Simulation summary

compound & space group & theory & remark & longitudinal sound speed in the polycrystalline material [km s⁻¹] & aggregate shear-wave velocity V$_S$ [km s⁻¹] & θ$_D$ from the mean sound velocity [K] & experiment \\
\hline
cubic zinc gallium selenide & Fd$\bar{3}$m & MACE-MPA-0+D3(BJ) (machine-learned potential) & - & 4.437 & 2.152 & 258.6 & - \\
tetragonal Au$_2$CNRh$_2$Sr$_4$ & I4/mmm & DFT (PBEsol) & - & 4.036 & 2.211 & 263.3 & - \\
cubic AuTiTl & F$\bar{4}$3m & HSE06 hybrid DFT & - & 3.741 & 1.781 & 215.5 & - \\
tetragonal CuFePd$_2$ & I4/mmm & DFT (PBEsol) & - & 5.280 & 2.682 & 379.0 & - \\
Mo & Im-3m & EAM (force field) & - & 6.465 & 3.483 & 463.0 & longitudinal speed of sound = 6.29 km/s (293 K), transverse speed of sound = 3505 m/s (293 K), Debye temperature = 377 K (b.c.c., 298 K) \\
monoclinic NbS$_3$Se$_3$Ta$_3$ & Pm & DFT (PBEsol) & - & 4.386 & 2.491 & 312.6 & - \\
Ti4Pt2SiGe3 & Amm2 & DFT (PBEsol) & - & 5.603 & 3.104 & 415.6 & - \\
monoclinic AgAlSe$_2$SiTe$_2$ & C2 & DFT (PBEsol) & - & 3.466 & 1.937 & 214.6 & - \\
Hf2Co6B & Fm-3m & PET-OMat-S (machine-learned potential) & - & 5.426 & 2.976 & 433.9 & - \\
trigonal AgCoRu$_2$ & P3m1 & r2SCAN meta-GGA & - & 5.236 & 2.648 & 367.6 & - \\
monoclinic Cd$_2$GaLiSSe$_3$ & Cm & DFT (PBEsol) & - & 3.788 & 1.868 & 214.2 & - \\
monoclinic Co$_2$Ni$_3$Pd & C2/m & DFT (PBEsol) & - & 6.026 & 3.197 & 475.6 & - \\
triclinic PdPtTa$_8$ & P$\bar{1}$ & DFT (PBEsol) & - & 4.346 & 2.099 & 272.8 & - \\
Pd5Ag2Au & Cmmm & DFT (PBEsol) & - & 4.365 & 1.987 & 268.6 & - \\
monoclinic BiCo$_2$Nb$_6$Sb & Pm & DFT (PBEsol) & - & 4.996 & 2.515 & 321.9 & - \\
rhombohedral Rh$_3$Ta & R$\bar{3}$m & MACE-MPA-0 (machine-learned potential) & - & 5.951 & 3.324 & 448.0 & - \\
cubic Ni$_4$PdSc & F$\bar{4}$3m & PET-OMat-S (machine-learned potential) & - & 5.622 & 3.050 & 431.6 & - \\
monoclinic CaCu$_3$Ge$_2$O$_{12}$Si$_2$ & C2/m & DFT (PBEsol) & - & 8.637 & 5.021 & 800.1 & - \\
cubic MgPdRhZn & F$\bar{4}$3m & PET-OMAD-S (machine-learned potential) & - & 5.030 & 2.682 & 369.8 & - \\
orthorhombic Hf$_3$Ni$_2$Si$_4$Ti & Amm2 & DFT (PBEsol) & - & 5.822 & 3.360 & 451.6 & - \\
Ti4NiPt3Ge4 & P-43m & HISS & - & 5.541 & 2.942 & 384.3 & - \\
orthorhombic Al$_2$As$_3$In & Cmc2$_1$ & HSE06 hybrid DFT & - & 5.216 & 2.936 & 334.5 & - \\
FeIr2 & C2/m & DFT (PBEsol) & not the ground state & 5.181 & 2.936 & 413.1 & - \\
cubic Ba$_3$RaTe$_4$ & Pm$\bar{3}$m & HSEsol+SOC & - & 3.191 & 1.805 & 170.4 & - \\